| Crystal | Case | Theory | E_vac − E_F [eV] |
|---|---|---|---|
| AlZnAuSc | (110)-oriented slab, about 9 Å thick, with Hg for the outermost Zn | HSE06 | 4.2 |